DFT results

When UCo3B2 (P6/mmm, no. 191) is calculated with DFT-r2SCAN, the magnitude of the B quadrupole coupling constant is 0.409 MHz and the highest-frequency B NQR line is 0.204 MHz.

When Au3Bi2Sb (Cmcm, no. 63) is calculated with r2SCAN+rVV10, the magnitude of the Sb quadrupole coupling constant is 53.0 MHz and the highest-frequency Sb NQR line is 15.5 MHz.

When LiInSnCl6 (P-31c, no. 163) is calculated with r2SCAN+rVV10, the magnitude of the Cl quadrupole coupling constant is 23.4 MHz and the highest-frequency Cl NQR line is 12.5 MHz.

When LaNiPdAl (P-3m1, no. 164) is calculated with DFT-r2SCAN, the magnitude of the Ni quadrupole coupling constant is 27.1 MHz, the highest-frequency Ni NQR line is 13.5 MHz, the Vzz at the Pd nucleus is 6.31 ×10²¹ V/m², the EFG asymmetry (Pd) is 0.00, the magnitude of the Pd quadrupole coupling constant is 101 MHz and the highest-frequency Pd NQR line is 30.2 MHz.

When SrNiGa2 (Cmcm, no. 63) is calculated with DFT-r2SCAN, the magnitude of the Ni quadrupole coupling constant is 8.37 MHz, the highest-frequency Ni NQR line is 4.64 MHz, the Vzz at the Ga nucleus is 6.96 ×10²¹ V/m², the EFG asymmetry (Ga) is 0.01, the magnitude of the Ga quadrupole coupling constant is 28.8 MHz and the highest-frequency Ga NQR line is 14.4 MHz.

When Na3SbS3 (P213) is calculated with DFT-r2SCAN, the magnitude of the S quadrupole coupling constant is 21.6 MHz and the highest-frequency S NQR line is 10.8 MHz.

We ran DFT-r2SCAN on Hf2ZrNbN (P4/mmm) and found that its magnitude of the Zr quadrupole coupling constant is 43.7 MHz, its highest-frequency Zr NQR line is 13.1 MHz, its Vzz at the Nb nucleus is -1.94 ×10²¹ V/m², its EFG asymmetry (Nb) is 0.00, its magnitude of the Nb quadrupole coupling constant is 15.0 MHz and its highest-frequency Nb NQR line is 2.50 MHz.

We ran r2SCAN+rVV10 on C8H18N2NiP2S2 (P21/c, no. 14) and found that its magnitude of the S quadrupole coupling constant is 35.5 MHz and its highest-frequency S NQR line is 17.7 MHz.

When RuAuZn (P4/nmm, no. 129) is calculated with DFT-r2SCAN, the magnitude of the Zn quadrupole coupling constant is 2.13 MHz and the highest-frequency Zn NQR line is 0.639 MHz.

We ran DFT-r2SCAN on Hf2Zn (I4/mcm, no. 140) and found that its magnitude of the Zn quadrupole coupling constant is 16.5 MHz and its highest-frequency Zn NQR line is 4.95 MHz.

We ran DFT-r2SCAN on ScMgPd2Al2 (P-3m1, no. 164) and found that its magnitude of the Mg quadrupole coupling constant is 2.76 MHz, its highest-frequency Mg NQR line is 0.828 MHz, its Vzz at the Pd nucleus is 8.16 ×10²¹ V/m², its EFG asymmetry (Pd) is 0.00, its magnitude of the Pd quadrupole coupling constant is 130 MHz and its highest-frequency Pd NQR line is 39.1 MHz.

We ran DFT-r2SCAN on Sr2PtGa3 (P63/mmc, no. 194) and found that its magnitude of the Ga quadrupole coupling constant is 26.3 MHz and its highest-frequency Ga NQR line is 13.2 MHz.

When ordered Rb0.5K0.5InCl2 (P2/m, no. 10) is calculated with r2SCAN+rVV10, the magnitude of the K quadrupole coupling constant is 0.357 MHz and the highest-frequency K NQR line is 0.189 MHz.

When LaGaAl (P-6m2) is calculated with DFT-r2SCAN, the magnitude of the Ga quadrupole coupling constant is 6.30 MHz, the highest-frequency Ga NQR line is 3.15 MHz, the Vzz at the Al nucleus is 0.32 ×10²¹ V/m², the EFG asymmetry (Al) is 0.00, the magnitude of the Al quadrupole coupling constant is 1.13 MHz and the highest-frequency Al NQR line is 0.339 MHz.

We ran DFT-r2SCAN on Ta2Co (I4/mcm, no. 140) and found that its magnitude of the Co quadrupole coupling constant is 8.55 MHz and its highest-frequency Co NQR line is 1.83 MHz.

We ran r2SCAN+rVV10 on Tl4OIBr (P21/m) and found that its magnitude of the I quadrupole coupling constant is 135 MHz, its highest-frequency I NQR line is 39.3 MHz, its Vzz at the Br nucleus is -2.65 ×10²¹ V/m², its EFG asymmetry (Br) is 0.28, its magnitude of the Br quadrupole coupling constant is 19.7 MHz and its highest-frequency Br NQR line is 10.0 MHz.

We ran DFT-r2SCAN on MnRuSi2 (P4/mmm, no. 123) and found that its magnitude of the Ru quadrupole coupling constant is 6.03 MHz, its highest-frequency Ru NQR line is 1.81 MHz, its Vzz at the Si nucleus is 0.11 ×10²¹ V/m² and its EFG asymmetry (Si) is 0.00.

When Ta2RuB2 (P4/mnc, no. 128) is calculated with DFT-r2SCAN, the magnitude of the Ru quadrupole coupling constant is 52.5 MHz, the highest-frequency Ru NQR line is 15.7 MHz, the Vzz at the B nucleus is -0.37 ×10²¹ V/m², the EFG asymmetry (B) is 0.14, the magnitude of the B quadrupole coupling constant is 0.360 MHz and the highest-frequency B NQR line is 0.181 MHz.

When Zr2Mo (C2/m, no. 12) is calculated with DFT-r2SCAN, the magnitude of the Mo quadrupole coupling constant is 2.61 MHz and the highest-frequency Mo NQR line is 0.783 MHz.

When KNiUTe3 (Cmcm) is calculated with r2SCAN+rVV10, the magnitude of the Ni quadrupole coupling constant is 19.3 MHz and the highest-frequency Ni NQR line is 10.5 MHz.

We ran r2SCAN+rVV10 on C10H16CuIN4S2 (C2/c, no. 15) and found that its magnitude of the S quadrupole coupling constant is 37.3 MHz, its highest-frequency S NQR line is 19.5 MHz, its Vzz at the I nucleus is 22.5 ×10²¹ V/m², its EFG asymmetry (I) is 0.35, its magnitude of the I quadrupole coupling constant is 374 MHz and its highest-frequency I NQR line is 110 MHz.

When ScCo2GaC (Cmcm, no. 63) is calculated with DFT-r2SCAN, the magnitude of the Co quadrupole coupling constant is 52.6 MHz, the highest-frequency Co NQR line is 10.8 MHz, the Vzz at the Ga nucleus is 5.96 ×10²¹ V/m², the EFG asymmetry (Ga) is 0.31, the magnitude of the Ga quadrupole coupling constant is 24.6 MHz and the highest-frequency Ga NQR line is 12.5 MHz.

We ran DFT-r2SCAN on MgPd2In (Cmcm, no. 63) and found that its magnitude of the Pd quadrupole coupling constant is 19.6 MHz, its highest-frequency Pd NQR line is 5.18 MHz, its Vzz at the In nucleus is 1.87 ×10²¹ V/m², its EFG asymmetry (In) is 0.40, its magnitude of the In quadrupole coupling constant is 34.9 MHz and its highest-frequency In NQR line is 5.74 MHz.

We ran r2SCAN+rVV10 on RbHg2TcBr8 (P-1, no. 2) and found that its magnitude of the Tc quadrupole coupling constant is 51.8 MHz and its highest-frequency Tc NQR line is 8.61 MHz.

When Sr2MgTeO6 (C2/m, no. 12) is calculated with DFT-r2SCAN, the magnitude of the Mg quadrupole coupling constant is 0.523 MHz, the highest-frequency Mg NQR line is 0.153 MHz, the Vzz at the Te nucleus is 0.33 ×10²¹ V/m² and the EFG asymmetry (Te) is 0.57.

When Ca2TiVO6 (P21/m, no. 11) is calculated with r2SCAN+U, the magnitude of the V quadrupole coupling constant is 9.03 MHz and the highest-frequency V NQR line is 1.91 MHz.

We ran r2SCAN+U on CuMg14CoO16 (Pmmm, no. 47) and found that its magnitude of the Co quadrupole coupling constant is 105 MHz and its highest-frequency Co NQR line is 22.0 MHz.

When Ni6Au2NS (R-3m) is calculated with DFT-r2SCAN, the magnitude of the N quadrupole coupling constant is 0.743 MHz, the highest-frequency N NQR line is 0.557 MHz, the Vzz at the S nucleus is -2.22 ×10²¹ V/m², the EFG asymmetry (S) is 0.00, the magnitude of the S quadrupole coupling constant is 3.73 MHz and the highest-frequency S NQR line is 1.87 MHz.

We ran DFT-r2SCAN on Gd2Sc2Ge2C (I4/mmm, no. 139) and found that its magnitude of the Sc quadrupole coupling constant is 61.8 MHz, its highest-frequency Sc NQR line is 13.3 MHz, its Vzz at the Ge nucleus is -1.95 ×10²¹ V/m², its EFG asymmetry (Ge) is 0.07, its magnitude of the Ge quadrupole coupling constant is 9.27 MHz and its highest-frequency Ge NQR line is 1.54 MHz.

When NaLaIn2Cl6 (R3, no. 146) is calculated with r2SCAN+rVV10, the magnitude of the La quadrupole coupling constant is 22.7 MHz and the highest-frequency La NQR line is 4.86 MHz.

When NaGaS3 (P21, no. 4) is calculated with DFT-r2SCAN, the magnitude of the Ga quadrupole coupling constant is 10.4 MHz and the highest-frequency Ga NQR line is 5.22 MHz.

When Tl3La2BiSe6 (C2/m, no. 12) is calculated with r2SCAN+rVV10, the magnitude of the Bi quadrupole coupling constant is 79.7 MHz and the highest-frequency Bi NQR line is 13.2 MHz.